According to LAK on r²SCAN geometries, an O atom (bonded to 1 In, 1 Ga and 1 Zn at 1.89 to 2.09 Å) in amorphous In-Ga-Zn oxide (In:Ga:Zn = 4:1:1) (defect-free, quenched sample 1) (remark: such values missed their lab check; a learned potential made the glass) has a C_Q (e²qQ/h) of ¹⁷O of 4.20 MHz. At the ωB97X-D3(BJ) level, gaseous SnClBr (name: bromochlorotin) shows a Sn–Cl distance of 2.350 Å, a Sn–Br distance of 2.489 Å and a Br-Sn-Cl bond angle of 98 °. According to r2SCAN meta-GGA, the intrinsic SF on (111) in a disordered face-centred cubic Cu0.833Al0.167 alloy (segregation not included) (remark: this method missed its lab check) has a γSF of -14.6 mJ/m². According to r²SCAN on r²SCAN+rVV10 geometries, a surface O atom (bonded to O and 2 Al; 1.9 Å below the adsorbate-free surface's top heavy atom) beside reacted XeF2 (split into Xe (with no bond to the surface) and 2 × F (on Al)) on a-Al2O3 with OH coverage of 7.2 nm⁻² (θ = 0.90 nm⁻²) (remark: one small patch, and a learned potential made the glass; the surface is metastable, as it has a lower form; other products may be lower; less sure, as electrons probably drifted into a level that the hole pulls down) has a QTAIM charge of O in the presence of the core hole, including the hole's charge of -0.45 e. At the RPBE + a wind-force scattering model level, the exchange of a solute Hf atom with a neighboring Ru vacancy in ruthenium metal in #194 (2.64 Å hop along (0.33, 0.67, 0.5) in fractional coordinates) (remark: the same calculation in r2SCAN missed its lab check; its sign is often wrong in transition metals) shows a wind effective valence times resistivity, K, with the current parallel to the atomic jump (negative sign for a wind force along the electron flow) of 82 μΩ-cm. According to r2SCAN meta-GGA, an In atom (bonded to 5 O at 2.08 to 2.18 Å) in amorphous In-Zn mixed oxide with a molar In-to-Zn ratio of 1:1 (quenched, defect-free, sample ID 2) (remark: such values missed their lab check, which had only other elements; a learned potential made the glass; the sign means little, as η is near 1) has a ¹¹⁵In quadrupole coupling C_Q (eQV_zz/h) of 182 MHz and an electric field gradient asymmetry parameter of 0.97. At the RPBE level, HBr/W(110), clean surface (molecular adsorption, coverage 0.88 nm⁻²) (remark: the same calculation in r2SCAN+rVV10 missed its lab check; at best metastable, as a reacted form is lower in r2SCAN+rVV10) shows an adsorption energy, defined as E(adsorbate/surface) − E(surface) − E(free adsorbate) of -0.03 eV. According to r²SCAN-D4//ωB97X-D3(BJ), the metathesis reaction B(CH3)3 + Zn(C2H5)2 → B(CH2CH3)(CH3)2 + Zn(C2H5)(CH3) in the gas phase (remark: not checked against measurements) has an enthalpy of the singlet transition state for step 1 of 2 relative to the separated reactants at 298 K of 8.9 kJ/mol. At the RPBE//r²SCAN+rVV10 level, the reaction O(surface) + F2(g) → 2 F(surface) + 1/2 O2(g) on reconstructed, F-bearing fluorinated monoclinic ZrO2(-111) after substitution of F for O (4.5 O sites per nm², 2 F per site) (surface unit cell of 1.33 nm²) (remark: not checked against measurements; a rebuilt layer, which a real surface needn't reach) shows an integral reaction energy at this coverage, averaged from zero coverage of -3.99 eV. According to r²SCAN+rVV10, a free-standing (110) film of 8 cation layers cut from polar orthorhombic (Pca21) Hf0.5Zr0.5O2 (polar axis c, Hf and Zr in alternate planes, at +1.5% biaxial strain, bare) (remark: not checked against measurements) has an effective coordination number in cation layer 1 from the surface, averaged over both faces of 5.2, an effective coordination number in cation layer 2 from the surface, averaged over both faces of 6.5, an effective coordination number in cation layer 3 from the surface, averaged over both faces of 6.8 and an effective coordination number in cation layer 4 from the surface, averaged over both faces of 6.7. According to ωB97M-V//ωB97X-D3(BJ), the gas-phase dissociative electron attachment e⁻ + RuCp(CO) → Ru(CO) + Cp⁻ (remark: not checked against measurements) has a 0 K thermochemical threshold energy of 1.78 eV. At the harmonic transition-state theory on rev-vdW-DF2 level, the elementary step cyclo[C(CHCH2)CHCHCHCHCH]* → cyclo[C(CHCH)CHCHCHCHCH]* + H* on the Mo(321) surface (remark: this method missed its lab check on barriers) shows a base-10 logarithm of the forward reaction rate constant in s⁻¹ at 200 °C of 6.2, a base-10 logarithm of the forward reaction rate constant in s⁻¹ at 300 °C of 7.5, a base-10 logarithm of the forward reaction rate constant in s⁻¹ at 400 °C of 8.4, a log₁₀(k_−1/s⁻¹), reverse step, per site with θ = 1 for each reacting adsorbate, T = 300 °C of 3.8 and a log10 of the reaction probability per incident gas molecule at 300 °C of 0.0.